Computed values

[r²SCAN shifted to the HSE06 gap with spin–orbit coupling] CsTl₃Br₄ (space group Cmmm, no. 65): threshold energy for direct absorption of 1 per micrometer = 2.98 eV, theoretical E_onset − E_g = 0.06 eV, threshold energy for direct absorption of 10 per micrometer = 3.74 eV, α at 589 nm (direct transitions only) = 0.00 per μm, ideal solar cell efficiency for a 0.5 μm thick absorber with direct absorption only = 4.7 %
[r²SCAN shifted to the HSE06 gap] YRhNpO6 (space group P-31c): threshold energy for direct absorption of 1 per micrometer = 2.90 eV, theoretical E_onset − E_g = 0.14 eV, threshold energy for direct absorption of 10 per micrometer = 3.13 eV, α at 589 nm (direct transitions only) = 0.00 per μm, ideal solar cell efficiency for a 0.5 μm thick absorber with direct absorption only = 5.5 %